band alignment in G0W0 (on r2SCAN's bands) predicts that a (100)-oriented monoclinic Tl₂ZrO₃ surface (space group P2₁/m) (remark: about 0.3 eV less on a face of like energy) has a G0W0 conduction band offset relative to GaAs for the most stable surface of 0.95 eV.
band alignment in G0W0 (on r2SCAN's bands) predicts that the (11-22) surface of CsTlO2 (space group P63/mmc) (remark: about 1.2 eV more on a face of like energy) has a G0W0 conduction band offset relative to GaAs for the most stable surface of 1.76 eV.